DFT results

With optB88-vdW//rev-vdW-DF2, we obtain for HCHO adsorbed on Ru(0001) precovered with 1.9 (MeCp) per nm² (1.59 nm² cell) (remark: the same calculation in rev-vdW-DF2 missed its lab check on clean surfaces; the clean surface's cell may differ in width) a shift in adsorption energy vs. the clean surface (positive if weaker) of 0.02 eV.

With RPBE//rev-vdW-DF2, we obtain for H2O adsorbed on Rh(111) precovered with 1.9 (Cp) per nm² (1.57 nm² cell) (remark: the same calculation in rev-vdW-DF2 missed its lab check on clean surfaces; the clean surface's cell may differ in width; it binds differently on the clean surface) a shift in adsorption energy vs. the clean surface (positive if weaker) of -0.03 eV.

With RPBE//rev-vdW-DF2, we obtain for MoO2F2 on the (110) surface of molybdenum precovered with 7.1 CH3 species per nm² (1.12 nm² of surface per periodic cell) (remark: the same calculation in rev-vdW-DF2 missed its lab check on clean surfaces; it may split as it lands) a shift in adsorption energy vs. the clean surface (positive if weaker) of 1.72 eV.

With r2SCAN+rVV10//rev-vdW-DF2, we obtain for CH3 adsorbed on the (211) face of iridium with an existing adlayer of 1.6 acac/nm² (1.82 nm² cell, acac: acetylacetonate) (remark: the same calculation in rev-vdW-DF2 missed its lab check on clean surfaces; the layer has a lower arrangement that the search missed; the search may have missed a lower arrangement of the layer; the clean surface's cell may differ in width) a shift in adsorption energy vs. the clean surface (positive if weaker) of 0.20 eV.